DFT results

| Compound | Space group | System | Method | Local magnetic moment on Sb [μB] | Relaxation volume [Å³] | Closest Sb-Si contact [Å] | Closest Sb-Ti contact [Å] |
|---|---|---|---|---|---|---|---|
| TiSi2 | Cmcm | added Sb atom, having taken the site of one Si, which it pushed off | r²SCAN | 0 | 30.8 | 2.60 | 2.67 |